Relaxed structures from a DFT study of an O vacancy near the interface of amorphous Al2O3 on ZnO(11-20)

They can include metastable forms and reference structures, such as a clean host or a free molecule. Learned potentials proposed many of the starting structures, and made any amorphous part.

A periodic cell (Al50O138Zn64, charge +2), relaxed in r2SCAN:
252
Lattice="11.2082 0 0 0 10.4233 0 0 0 24.4161" pbc="T T T"
Zn 7.509 2.721 0.245
O 9.65 1.79 0.549
O 3.886 7.188 0.519
Zn 3.792 5.185 0.603
O 7.525 10.086 0.588
Zn 9.521 10.253 0.586
O 7.519 4.641 0.663
O 3.75 2.124 0.824
Zn 1.824 2.648 0.753
O 1.819 4.651 0.753
Zn 1.949 7.955 0.794
O 1.96 9.858 0.779
Zn 3.705 0.115 0.94
O 9.419 7.333 0.851
Zn 7.582 7.989 0.851
Zn 9.256 5.305 0.978
O 6.7 2.12 2.172
Zn 10.318 2.56 2.235
Zn 6.611 5.23 2.235
Zn 1.006 0.016 2.339
Zn 6.696 0.166 2.305
O 4.7 4.681 2.268
Zn 4.787 7.832 2.264
O 4.847 9.825 2.327
O 10.355 9.813 2.327
O 1.012 2.006 2.363
Zn 4.854 2.714 2.382
O 10.378 4.559 2.375
O 1.089 7.213 2.442
O 6.643 7.226 2.371
Zn 10.445 7.859 2.445
Zn 1.01 5.259 2.483
Zn 7.592 2.658 3.838
Zn 9.455 0.018 3.949
O 3.888 1.995 3.938
O 9.453 1.997 3.911
O 7.56 4.631 3.911
O 3.887 7.233 3.924
O 7.59 9.818 3.887
Zn 3.885 0.008 3.954
Zn 2.008 2.597 3.958
O 2.01 4.578 4.005
Zn 9.436 5.202 4.006
Zn 3.861 5.255 3.953
O 9.463 7.183 4.015
Zn 7.593 7.832 3.977
Zn 2.022 7.866 4.032
O 2.008 9.836 3.965
Zn 6.691 0.009 5.524
O 6.697 1.99 5.498
Zn 10.42 2.595 5.513
Zn 1.072 0 5.58
O 1.082 1.978 5.591
Zn 4.828 2.617 5.552
O 4.806 4.598 5.564
O 10.42 4.574 5.595
Zn 1.081 5.203 5.622
Zn 6.679 5.219 5.551
O 1.088 7.183 5.639
O 6.688 7.196 5.617
Zn 4.821 7.817 5.564
Zn 10.422 7.806 5.612
O 4.827 9.794 5.558
O 10.416 9.786 5.554
Zn 7.651 2.588 7.104
O 7.64 9.778 7.134
O 3.91 1.969 7.179
O 9.518 1.953 7.163
Zn 2.039 2.586 7.193
O 2.038 4.563 7.227
O 7.636 4.567 7.165
Zn 3.903 5.199 7.202
Zn 9.507 5.183 7.221
O 3.912 7.179 7.217
Zn 2.039 7.8 7.239
Zn 7.643 7.803 7.216
O 2.026 9.777 7.189
Zn 3.891 10.411 7.162
Zn 9.507 10.395 7.181
O 9.509 7.162 7.254
Zn 10.482 2.577 8.739
Zn 6.706 10.392 8.737
O 6.745 1.949 8.756
Zn 4.881 2.593 8.761
O 4.856 4.572 8.834
Zn 6.722 5.198 8.773
Zn 4.874 7.795 8.814
Zn 10.469 7.751 8.846
O 10.449 9.731 8.803
O 4.843 9.769 8.771
Zn 1.098 10.395 8.797
O 1.14 1.956 8.859
O 10.462 4.553 8.851
Zn 1.133 5.161 8.853
O 1.135 7.143 8.898
O 6.748 7.172 8.893
Zn 7.7 2.596 10.313
O 7.659 9.727 10.335
O 9.554 1.91 10.376
O 4.013 1.961 10.41
Zn 2.148 2.56 10.436
O 7.654 4.569 10.393
Zn 2.156 7.77 10.437
O 2.041 9.733 10.387
Zn 3.898 10.398 10.362
Zn 9.514 10.351 10.398
O 2.102 4.55 10.47
Zn 9.546 5.094 10.497
Zn 3.978 5.17 10.475
O 9.56 7.096 10.54
O 4.025 7.15 10.496
Zn 7.695 7.764 10.49
Zn 10.675 2.346 11.879
O 4.891 9.755 11.948
Zn 6.727 10.373 11.939
O 6.798 1.974 12.017
Zn 10.565 7.816 12.01
O 1.327 1.842 12.131
Zn 4.859 2.553 12.089
O 10.56 4.35 12.07
Zn 1.196 5.106 12.125
Zn 6.842 5.122 12.099
O 10.465 9.791 12.084
Zn 1.216 10.299 12.097
O 4.919 4.575 12.197
O 1.215 7.147 12.199
Zn 4.926 7.758 12.151
O 6.881 7.107 12.367
O 8.168 4.229 13.23
O 2.604 9.428 13.214
O 7.909 9.495 13.208
O 3.708 1.638 13.385
O 9.313 1.6 13.389
Al 7.757 2.521 13.426
O 2.403 4.237 13.453
O 3.721 6.821 13.464
Al 4.1 10.34 13.536
Al 2.229 7.774 13.56
Al 3.971 5.064 13.705
Al 7.826 7.811 13.733
Al 9.502 10.156 13.669
Al 2.154 2.435 13.767
Al 9.918 4.386 13.775
O 9.648 7.646 13.836
O 0.454 2.894 14.314
O 0.065 5.454 14.37
O 5.447 9.965 14.521
O 11.025 0.144 14.559
O 6.777 1.986 14.772
Al 10.382 1.84 14.92
O 4.867 4.27 14.982
Al 10.875 7.031 14.975
O 1.099 8.073 14.96
Al 6.802 0.225 15.325
O 9.471 3.503 15.256
Al 1.286 4.356 15.297
O 7.469 7.259 15.377
O 8.605 10.345 15.457
O 2.383 0.286 15.675
O 2.448 2.926 15.711
Al 0.941 9.784 15.683
O 2.7 5.517 15.774
Al 6.081 3.17 15.917
O 6.907 4.775 16.348
O 4.905 7.693 16.289
Al 3.655 4.074 16.46
Al 6.129 6.38 16.489
O 10.205 6.706 16.557
O 10.274 1.665 16.687
Al 3.144 1.408 16.812
Al 8.595 7.353 16.768
O 4.63 2.559 16.853
Al 10.075 3.408 16.921
O 0.365 4.378 16.896
Al 3.427 6.751 16.983
O 6.368 10.384 17.022
Al 9.44 0.048 17.085
O 11.093 9.609 17.162
O 7.241 2.566 17.311
O 4.667 5.446 17.451
Al 5.025 9.105 17.577
O 1.734 6.864 17.744
O 8.734 8.808 17.738
O 3.917 0.019 17.822
Al 7.473 4.216 17.906
O 7.272 6.793 17.9
Al 0.212 5.938 17.971
Al 6.986 1.12 18.25
O 9.224 4.391 18.162
O 2.106 1.531 18.376
O 2.915 4.002 18.383
O 3.925 7.859 18.443
O 8.67 0.708 18.613
Al 11.108 8.992 18.843
Al 1.405 3.047 19.001
Al 4.516 4.506 18.994
Al 7.553 8.248 18.958
O 10.632 7.26 19.101
Al 2.821 0.125 19.182
O 6.264 4.125 19.211
Al 2.401 7.681 19.178
O 6.102 9.201 19.166
O 10.89 2.447 19.314
O 1.627 9.238 19.298
O 0.532 4.778 19.426
Al 10.009 3.975 19.788
O 6.278 1.474 19.938
Al 9.696 1.275 20.039
O 10.395 9.952 20.151
O 8.646 2.804 20.253
O 2.121 6.701 20.52
O 8.114 7.755 20.521
Al 5.671 10.296 20.506
Al 6.971 3.115 20.558
O 4.053 4.8 20.669
Al 2.156 4.896 20.731
Al 9.757 6.985 20.666
O 3.876 10.324 20.659
O 1.869 3.081 20.769
O 9.5 5.246 20.929
O 6.798 4.413 21.77
O 10.991 7.69 21.761
O 10.114 1.204 21.907
O 6.613 9.665 21.856
Al 10.853 9.954 21.934
O 1.353 0.213 21.987
Al 5.188 5.112 22.033
Al 1.648 2.02 22.141
O 5.391 6.871 22.123
Al 7.047 7.8 22.148
Al 1.538 7.162 22.183
O 1.725 5.32 22.391
Al 3.093 10.149 22.353
Al 8.62 4.97 22.54
O 2.878 8.313 22.551
O 3.278 1.609 22.696
O 8.448 6.817 22.776
O 8.725 3.294 23.035
Al 10.087 2.292 23.321
O 0.645 2.801 23.419
O 4.531 4.207 23.431
Al 4.528 7.949 23.42
O 10.121 9.274 23.426
O 6.094 1.607 23.605
O 10.232 5.334 23.623
Al 10.162 7.421 23.574
O 4.481 9.839 23.571
Al 6.322 10.191 23.617
Al 4.524 2.431 23.652
Al 0.769 5.135 23.817
O 6.34 8.254 23.823
O 0.802 7.037 23.936

A periodic cell (Al50O138Zn64), relaxed in r2SCAN:
252
Lattice="11.2082 0 0 0 10.4233 0 0 0 24.4161" pbc="T T T"
Zn 7.523 2.731 0.258
O 3.909 7.192 0.507
O 9.667 1.771 0.563
O 7.538 4.682 0.595
Zn 3.804 5.197 0.626
O 7.55 10.1 0.573
Zn 9.544 10.236 0.589
O 1.848 4.646 0.738
O 1.967 9.852 0.735
O 3.776 2.108 0.841
Zn 1.866 2.661 0.806
O 9.455 7.322 0.837
Zn 1.963 7.941 0.777
Zn 7.622 7.999 0.849
Zn 3.708 0.102 0.958
Zn 9.286 5.301 0.973
O 6.732 2.133 2.133
Zn 10.342 2.545 2.247
Zn 6.641 5.233 2.206
Zn 6.721 0.175 2.3
O 4.732 4.677 2.261
O 6.671 7.227 2.344
Zn 4.816 7.832 2.268
O 4.876 9.824 2.313
O 10.376 9.798 2.315
Zn 1.029 10.418 2.328
O 1.029 1.983 2.369
Zn 4.884 2.715 2.398
O 10.4 4.544 2.353
O 1.114 7.208 2.418
Zn 10.469 7.847 2.449
Zn 1.025 5.257 2.473
Zn 7.61 2.649 3.833
Zn 9.474 0.002 3.948
O 3.907 1.98 3.923
O 9.464 1.978 3.899
O 7.577 4.621 3.87
Zn 3.878 5.245 3.949
O 3.905 7.221 3.9
O 2.03 9.82 3.941
O 7.607 9.808 3.864
Zn 2.028 2.583 3.972
O 2.028 4.563 3.979
Zn 9.453 5.186 3.999
O 9.479 7.165 3.995
Zn 7.612 7.822 3.97
Zn 2.042 7.851 4.028
Zn 3.905 10.419 3.957
O 6.708 1.97 5.469
Zn 10.43 2.572 5.513
O 4.824 4.576 5.54
Zn 6.696 5.198 5.529
O 4.844 9.774 5.546
O 10.432 9.761 5.537
Zn 6.708 10.412 5.516
O 1.091 1.952 5.577
Zn 4.84 2.597 5.553
O 10.435 4.55 5.573
Zn 1.095 5.181 5.609
O 1.1 7.16 5.613
O 6.7 7.175 5.588
Zn 4.834 7.797 5.559
Zn 10.434 7.782 5.608
Zn 1.088 10.398 5.571
O 9.518 1.923 7.146
Zn 7.653 2.561 7.09
O 7.647 4.54 7.138
O 7.649 9.752 7.122
O 3.911 1.941 7.161
Zn 2.042 2.561 7.187
O 2.048 4.538 7.209
Zn 3.912 5.178 7.178
Zn 9.518 5.158 7.206
O 9.515 7.136 7.238
O 3.916 7.156 7.195
Zn 2.042 7.774 7.227
Zn 7.649 7.776 7.199
O 2.035 9.752 7.178
Zn 3.9 10.385 7.155
Zn 9.518 10.367 7.17
O 6.738 1.921 8.738
Zn 4.877 2.568 8.743
Zn 10.477 2.554 8.721
Zn 6.728 5.176 8.742
Zn 6.712 10.365 8.722
O 1.134 1.931 8.847
O 4.862 4.546 8.807
O 10.467 4.528 8.838
Zn 1.135 5.144 8.829
Zn 10.466 7.727 8.835
Zn 4.873 7.776 8.793
O 4.845 9.749 8.774
O 10.451 9.707 8.799
Zn 1.099 10.371 8.783
O 1.136 7.124 8.887
O 6.744 7.148 8.87
Zn 7.689 2.59 10.283
O 7.656 9.702 10.346
Zn 3.884 10.383 10.346
O 3.996 1.944 10.399
O 9.537 1.898 10.365
Zn 2.134 2.555 10.406
O 7.656 4.56 10.38
Zn 3.968 5.175 10.413
Zn 2.144 7.761 10.421
O 2.024 9.725 10.403
Zn 9.509 10.344 10.374
O 2.094 4.544 10.469
Zn 9.55 5.084 10.469
O 9.559 7.08 10.549
O 4.017 7.153 10.49
Zn 7.696 7.737 10.456
Zn 10.65 2.342 11.854
Zn 6.714 10.378 11.897
O 6.785 1.972 12.006
Zn 4.85 2.55 12.048
Zn 10.56 7.837 11.989
O 4.87 9.776 11.975
O 1.306 1.851 12.131
O 10.542 4.338 12.082
O 4.915 4.577 12.142
Zn 1.167 5.128 12.088
Zn 6.846 5.141 12.06
Zn 4.93 7.773 12.119
O 10.415 9.801 12.105
Zn 1.181 10.302 12.086
O 1.199 7.161 12.228
O 6.881 7.123 12.394
O 8.131 4.23 13.243
O 2.566 9.465 13.258
O 7.792 9.574 13.335
O 9.297 1.596 13.41
O 3.693 1.672 13.398
Al 7.74 2.513 13.409
O 2.385 4.267 13.458
O 3.716 6.84 13.455
Al 4.073 10.366 13.537
Al 3.979 5.082 13.602
Al 2.223 7.795 13.569
Al 2.125 2.46 13.714
Al 9.482 10.125 13.706
Al 9.878 4.403 13.765
Al 7.792 7.846 13.751
O 9.629 7.793 13.887
O 0.464 2.9 14.345
O 0.011 5.487 14.366
O 11.012 0.151 14.577
O 5.343 9.984 14.608
O 6.76 1.969 14.763
Al 10.373 1.845 14.919
O 4.89 4.29 14.898
Al 10.854 7.071 14.981
O 1.097 8.088 14.991
Al 6.805 0.183 15.277
O 9.458 3.514 15.25
Al 1.265 4.385 15.284
O 7.453 7.265 15.393
O 8.612 10.354 15.503
O 2.338 0.343 15.746
Al 0.93 9.804 15.7
O 2.454 2.991 15.751
O 2.68 5.56 15.767
Al 6.087 3.154 15.91
Al 3.722 4.154 16.282
O 4.886 7.684 16.295
O 6.857 4.772 16.368
Al 6.123 6.401 16.492
O 10.181 6.73 16.564
O 10.269 1.691 16.698
Al 3.109 1.492 16.84
Al 8.581 7.384 16.781
O 4.597 2.683 16.907
Al 10.077 3.437 16.904
O 0.346 4.423 16.868
Al 3.392 6.771 16.991
O 6.366 10.371 17.003
Al 9.441 0.075 17.109
O 11.084 9.632 17.189
O 7.203 2.538 17.301
O 4.587 5.421 17.46
Al 5.002 9.148 17.552
O 1.702 6.892 17.748
O 3.921 0.091 17.84
O 8.728 8.824 17.767
Al 7.446 4.178 17.902
O 7.243 6.822 17.904
Al 0.186 5.947 17.984
O 9.177 4.357 18.146
Al 6.968 1.094 18.252
O 2.129 1.628 18.428
O 3.895 7.91 18.422
O 8.654 0.714 18.635
O 2.788 4.19 18.816
Al 11.091 9.002 18.862
Al 4.514 4.509 19.034
Al 7.534 8.267 18.97
Al 1.328 3.08 19.114
O 10.615 7.279 19.111
Al 2.813 0.172 19.196
O 6.265 4.128 19.217
Al 2.381 7.701 19.18
O 6.086 9.231 19.164
O 1.619 9.27 19.31
O 10.853 2.418 19.356
O 0.376 4.77 19.39
Al 9.957 3.971 19.786
O 6.255 1.485 19.937
Al 9.672 1.268 20.079
O 10.38 9.95 20.178
O 8.617 2.787 20.276
O 2.167 6.666 20.492
O 8.107 7.768 20.525
Al 5.656 10.31 20.517
Al 6.952 3.121 20.575
Al 2.328 4.846 20.687
Al 9.748 6.973 20.681
O 3.864 10.344 20.672
O 4.19 4.772 20.762
O 1.789 3.076 20.86
O 9.444 5.242 20.925
O 11.018 7.66 21.748
O 6.845 4.413 21.8
O 6.62 9.677 21.849
O 10.118 1.194 21.941
O 1.352 0.208 22.023
Al 10.862 9.947 21.952
Al 5.261 5.114 22.119
O 5.431 6.875 22.144
Al 1.634 2.012 22.208
Al 1.576 7.117 22.161
Al 7.073 7.813 22.158
O 1.803 5.293 22.361
Al 3.092 10.143 22.375
O 2.902 8.301 22.525
Al 8.623 4.963 22.565
O 3.276 1.61 22.724
O 8.477 6.826 22.768
O 8.742 3.284 23.052
Al 10.095 2.288 23.351
Al 4.55 7.955 23.42
O 10.144 9.248 23.426
O 0.641 2.832 23.463
O 4.584 4.199 23.487
O 6.105 1.607 23.58
O 10.264 5.328 23.595
Al 10.208 7.392 23.568
O 4.493 9.837 23.567
Al 6.336 10.198 23.617
Al 4.538 2.424 23.673
Al 0.807 5.071 23.767
O 6.366 8.272 23.823
O 0.844 7.001 23.907

A periodic cell (Al50O138Zn64), relaxed in r2SCAN:
252
Lattice="11.2082 0 0 0 10.4233 0 0 0 24.4161" pbc="T T T"
Zn 7.535 2.712 0.258
O 3.946 7.175 0.513
O 9.678 1.742 0.594
Zn 3.834 5.174 0.623
O 7.568 10.065 0.594
Zn 9.561 10.208 0.593
O 7.551 4.616 0.719
O 3.783 2.093 0.843
Zn 1.863 2.631 0.801
O 1.871 4.636 0.768
O 9.476 7.293 0.843
Zn 1.996 7.929 0.784
Zn 7.638 7.944 0.822
O 1.996 9.829 0.817
Zn 3.744 0.085 0.927
Zn 9.307 5.26 0.935
O 6.72 2.096 2.192
Zn 6.73 0.142 2.301
Zn 10.342 2.536 2.262
O 4.725 4.663 2.297
Zn 6.635 5.219 2.263
Zn 4.825 7.822 2.258
O 4.875 9.811 2.335
O 10.382 9.784 2.35
O 1.036 1.984 2.401
Zn 4.879 2.696 2.398
O 10.405 4.534 2.375
O 1.125 7.192 2.438
O 6.681 7.218 2.357
Zn 10.479 7.827 2.438
Zn 1.03 10.418 2.361
Zn 1.033 5.239 2.483
O 3.9 1.981 3.947
O 9.47 1.976 3.935
Zn 7.609 2.636 3.855
O 7.579 4.609 3.926
O 3.906 7.22 3.905
O 7.609 9.804 3.898
Zn 2.021 2.585 3.998
O 2.016 4.566 4.023
Zn 3.865 5.244 3.963
Zn 9.454 5.181 4.001
O 9.484 7.162 4.003
Zn 7.619 7.819 3.971
Zn 2.041 7.85 4.036
O 2.024 9.82 3.991
Zn 3.9 10.419 3.954
Zn 9.476 10.421 3.967
O 6.703 1.969 5.506
Zn 6.703 10.412 5.539
O 1.086 1.963 5.616
Zn 4.836 2.598 5.567
Zn 10.422 2.575 5.553
O 4.806 4.579 5.566
O 10.42 4.554 5.598
Zn 1.076 5.187 5.643
Zn 6.679 5.203 5.552
O 1.094 7.167 5.627
O 6.695 7.18 5.593
Zn 4.831 7.807 5.553
Zn 10.429 7.79 5.609
O 4.836 9.782 5.557
O 10.42 9.771 5.58
Zn 1.077 10.408 5.604
Zn 7.646 2.558 7.13
O 7.627 4.537 7.147
O 7.64 9.752 7.143
O 3.902 1.948 7.172
O 9.513 1.927 7.187
Zn 2.032 2.57 7.236
Zn 3.88 5.181 7.197
Zn 9.497 5.156 7.233
O 9.502 7.137 7.224
O 3.902 7.159 7.173
Zn 2.031 7.782 7.248
Zn 7.637 7.778 7.213
O 2.027 9.76 7.204
Zn 3.893 10.392 7.168
Zn 9.505 10.369 7.227
O 2.018 4.548 7.251
Zn 6.683 5.151 8.749
O 6.728 1.91 8.761
Zn 10.457 2.516 8.806
Zn 4.865 2.559 8.775
O 4.81 4.539 8.82
O 10.435 4.495 8.84
O 6.712 7.126 8.847
Zn 10.458 7.75 8.827
Zn 4.843 7.769 8.793
O 4.848 9.743 8.76
O 10.444 9.726 8.841
Zn 1.092 10.382 8.824
Zn 6.721 10.351 8.78
O 1.131 1.94 8.879
Zn 1.093 5.131 8.895
O 1.115 7.114 8.868
Zn 7.708 2.499 10.346
O 7.647 4.483 10.315
O 7.695 9.665 10.334
O 9.568 1.827 10.437
O 3.95 1.934 10.385
Zn 3.847 5.134 10.434
O 3.928 7.111 10.405
O 9.55 7.065 10.436
O 2.03 9.717 10.395
Zn 3.88 10.374 10.352
Zn 2.081 2.538 10.517
O 1.975 4.53 10.548
Zn 9.525 5.078 10.482
Zn 7.683 7.701 10.453
Zn 2.06 7.75 10.466
Zn 9.568 10.247 10.546
Zn 6.711 5.093 11.937
O 4.91 9.729 11.901
O 6.747 1.783 11.984
Zn 10.632 2.357 11.997
Zn 4.833 7.743 12.04
Zn 6.799 10.185 12.025
Zn 4.849 2.489 12.051
O 10.46 4.341 12.126
O 4.835 4.504 12.075
Zn 10.459 7.585 12.112
Zn 1.194 10.228 12.146
O 1.293 1.78 12.185
O 6.692 7.068 12.22
O 1.212 7.157 12.226
O 10.515 9.587 12.191
Zn 1.106 5.098 12.305
O 7.837 4.073 13.109
O 9.149 6.465 13.181
O 8.068 9.253 13.164
O 2.663 9.395 13.195
O 3.736 1.601 13.381
O 9.282 1.557 13.402
Al 7.686 2.372 13.376
O 3.755 6.781 13.398
O 2.444 4.175 13.45
Al 4.151 10.31 13.495
Al 9.413 4.766 13.564
Al 3.997 5.027 13.62
Al 7.812 7.562 13.567
Al 2.281 7.745 13.603
Al 2.18 2.361 13.836
Al 9.607 9.91 13.884
O 0.562 2.927 14.384
O 5.528 9.94 14.453
O 11.088 0.286 14.587
O 6.792 1.95 14.815
Al 10.386 1.97 14.811
O 4.943 4.189 14.841
O 10.007 8.303 14.755
O 9.508 3.793 15.043
Al 0.018 6.951 15.064
O 1.395 8.147 15.126
Al 1.348 4.395 15.279
O 7.554 7.349 15.331
Al 6.792 0.219 15.376
O 8.566 10.329 15.507
O 2.393 0.453 15.646
O 2.827 5.563 15.693
Al 0.989 9.867 15.682
O 2.533 3.011 15.791
Al 6.184 3.206 15.929
O 6.883 4.858 16.242
Al 9.054 7.846 16.218
Al 3.829 4.146 16.27
O 5.012 7.702 16.344
Al 6.36 6.54 16.427
O 10.092 1.869 16.563
O 10.342 6.666 16.598
Al 9.979 3.635 16.738
Al 3.172 1.513 16.843
O 0.377 4.41 16.822
O 4.678 2.659 16.918
Al 3.484 6.742 16.993
O 6.347 0.066 17.067
Al 9.462 0.217 17.071
O 11.101 9.777 17.195
O 7.283 2.749 17.343
O 4.566 5.354 17.494
Al 5.047 9.119 17.624
O 1.772 6.802 17.73
O 8.743 8.778 17.671
O 3.913 0.038 17.796
Al 7.427 4.575 17.914
Al 0.208 5.929 17.953
O 7.204 6.564 18.023
O 9.2 4.438 18.131
Al 7.033 1.265 18.221
O 2.173 1.613 18.434
O 3.903 7.893 18.43
O 8.688 0.743 18.61
Al 11.106 9.048 18.84
O 2.797 4.155 18.908
Al 7.616 8.079 18.861
Al 1.339 3.056 19.124
Al 4.522 4.496 19.062
O 10.714 7.318 19.109
O 6.169 9.102 19.139
Al 2.845 0.138 19.173
O 6.276 4.163 19.242
Al 2.373 7.655 19.15
O 1.639 9.25 19.291
O 10.883 2.382 19.365
O 0.391 4.75 19.364
Al 9.981 3.954 19.722
O 6.302 1.474 19.914
Al 9.696 1.266 20.083
O 10.397 9.953 20.191
O 8.659 2.783 20.306
Al 5.748 10.253 20.44
Al 6.985 3.131 20.524
O 2.189 6.645 20.497
O 8.179 7.733 20.494
Al 9.828 6.963 20.626
O 3.937 10.307 20.635
Al 2.353 4.812 20.696
O 4.213 4.735 20.809
O 1.761 3.059 20.899
O 9.499 5.234 20.9
O 6.897 4.382 21.812
O 11.046 7.637 21.768
O 6.66 9.655 21.835
O 1.396 0.164 22.028
O 10.149 1.178 21.975
Al 10.889 9.931 21.955
Al 5.309 5.086 22.124
O 5.474 6.847 22.145
Al 1.617 7.107 22.149
Al 7.121 7.788 22.111
Al 1.657 1.969 22.218
Al 3.158 10.12 22.322
O 1.853 5.286 22.389
Al 8.668 4.945 22.497
O 2.95 8.282 22.528
O 3.32 1.583 22.712
O 8.486 6.788 22.79
O 8.8 3.309 23.12
Al 10.129 2.267 23.378
Al 4.591 7.929 23.405
O 10.17 9.228 23.44
O 0.687 2.751 23.518
O 4.644 4.178 23.519
O 6.137 1.581 23.629
O 10.316 5.33 23.601
Al 10.229 7.368 23.553
O 4.528 9.818 23.57
Al 6.373 10.169 23.604
Al 4.566 2.401 23.673
Al 0.858 5.111 23.791
O 6.402 8.256 23.807
O 0.884 7.008 23.921
